Computed values

[transition-state theory on rev-vdW-DF2//r2SCAN+rVV10] F-terminated amorphous HfO2 (6.7 F nm⁻²), reaction [C2H6N]* + MoO2Cl2 → Cl* + [C2H6N]MoO2Cl at a full inhibitor layer of (dimethylamino)trimethylsilane (bound by SiMe3(NMe2) + F* → C2H6N* + SiC3H9F; 2.5 per nm²), 1.19 nm² supercell, gas pressure 10 Pa (remark: not checked against measurements; from a constrained structure, not a true saddle; one patch of a glass that a learned potential made; the slab has a lower form; with estimated vibrations): log10 of the net rate per site in s⁻¹ at 250 °C, ignoring competing reactions = -3.0, log10 of the net rate per site in s⁻¹ at 400 °C, ignoring competing reactions = -2.5, log10 of the net rate per site in s⁻¹ at 550 °C, ignoring competing reactions = -2.2